Calculated properties

1. Cs1 Se1 Te1 Ti1 (Cc): SCAN+rVV10 enthalpy of formation -1.2 eV/atom
2. Co2 Ni2 Pt1 (R-3m): DFT-LDA (remark: doubtful: it includes the strain energy of another functional's geometry) enthalpy of formation 0.1 eV/atom
3. Ta1 W4 (I4/m): PET-OMat-S (machine-learned potential) enthalpy of formation -0.1 eV/atom
4. Cu10 Sn3 (P6_3/m): r²SCAN-L (remark: doubtful: it includes the strain energy of another functional's geometry) enthalpy of formation 0.0 eV/atom